r²SCAN gives CuGeAs₂(110) in I-42d, No. 122 a specific surface energy of 0.7 J/m2.
r²SCAN gives Ag16Hg8NiSi7O32 in P1 a largest atomic magnetic moment of 1.84 Bohr magnetons, a saturation magnetisation μ_0M_s of 0.00 T and an energy gain of the FM state over the most stable alternative spin configuration of -2 meV per magnetic atom.
r²SCAN gives HfVAs in Pnma, No. 62 a mass per unit volume of 10.43 g/cm³, an energy relative to competing phases of -84 meV atom⁻¹, a crystal binding energy relative to isolated atoms of 5.52 eV per atom and a DOS at the Fermi level of 0.37 per eV per atom.
r²SCAN gives Mo₆Ni₇(11-26) in R-3m, No. 166 a work function φ of 4.6 eV.
r²SCAN gives LaNd₃Ga₄O₁₂ in Pm, No. 6 a G of 90 GPa and a Young modulus of 232 GPa.
r²SCAN predicts that Sc₃₂AlSb₃₁ in Im-3m, No. 229 (remark: the magnetic order is undecided) has a magnetic moment per atom of 0.1 Bohr magnetons per atom.
HSEsol gives Mg₈Hg₈Zn₁₆Se₃₁S in Cm, No. 8 a magnetic moment per atom of 0.0 Bohr magnetons per atom.
HSE predicts that Ga2SnO4 in Ama2 has an E_f of -1.7 eV per atom.